Computed values

r2SCAN on r2SCAN+rVV10 geometries gives 2H-MoS2 (P63/mmc) with 6.25% of the S atoms replaced by O (2.3×10²¹ cm⁻³) (bulk layered material, ordered neutral dopants, lattice constants fixed at pristine r2SCAN+rVV10 values, SOC neglected) (remark: not checked against measurements) a v_doped/v_undoped (conduction band velocity, supercell folding corrected, at the filling level for one electron per dopant) of 0.79, a conduction-band unfolding weight at the nominal Fermi energy for one electron per impurity of 92 %, an O character of the conduction band at the Fermi level corresponding to one electron per dopant of 2.0 % and a projection of the pristine host conduction band onto the atom the dopant replaces, at the Fermi energy assuming one electron per dopant of 1.8 %.
r2SCAN predicts that InAlP2 (space group P-4m2) in which Ge replaces 3.12% of the In atoms (3.4×10²⁰ cm⁻³) (ordered alloy supercell, periodic charge-neutral doping, pristine r2SCAN lattice constants, SOC not included) (remark: not checked against measurements) has a v_doped/v_undoped (conduction band velocity, supercell folding corrected, at the filling level for one electron per dopant) of 0.98, a conduction-band unfolding weight at the nominal Fermi energy for one electron per impurity of 86 %, a Ge character of the conduction band at the Fermi level corresponding to one electron per dopant of 4.7 % and a projection of the pristine host conduction band onto the atom the dopant replaces, at the Fermi energy assuming one electron per dopant of 1.4 %.
TASK on r2SCAN geometries gives InSb (F-43m) with Te replacing 6.25% of the Sb atoms (9.0×10²⁰ cm⁻³) (ordered neutral dopants, r2SCAN+rVV10 lattice parameters of the pristine host, spin-orbit coupling neglected) (remark: not checked against measurements) a v_doped/v_undoped (band velocity at the Fermi surface, supercell folding corrected) of 0.97, a retained spectral weight (unfolded band, Fermi surface) of 95 %, a projection of the band onto Te atoms at the Fermi surface of 4.4 % and a site-projected band weight at the Fermi surface (replaced atom, before doping) of 3.3 %.
LAK on r2SCAN geometries predicts that Zn2SnO4 (P4122) with Al at 3.12% of the Zn positions and a dopant density of 7.7×10^20 cm^-3 (neutral dopant in a periodic supercell, site coordinated by 6 O, undoped r2SCAN lattice parameters, without SOC) (remark: not checked against measurements) has a v_doped/v_undoped (band velocity at the Fermi surface, supercell folding corrected) of 0.99, a retained spectral weight (unfolded band, Fermi surface) of 99 %, a projection of the band onto Al atoms at the Fermi surface of 0.4 % and a site-projected band weight at the Fermi surface (replaced atom, before doping) of 0.6 %.
TASK on r2SCAN geometries predicts that SiGe (F-43m) with Be replacing 3.12% of the Si atoms (7.3×10²⁰ cm⁻³) (ordered alloy supercell, periodic charge-neutral doping, pristine r2SCAN lattice constants, SOC not included) (remark: not checked against measurements) has a v_doped/v_undoped (band velocity at the Fermi surface, supercell folding corrected) of 0.98, a retained spectral weight (unfolded band, Fermi surface) of 83 %, a projection of the band onto Be atoms at the Fermi surface of 4.1 % and a site-projected band weight at the Fermi surface (replaced atom, before doping) of 1.2 %.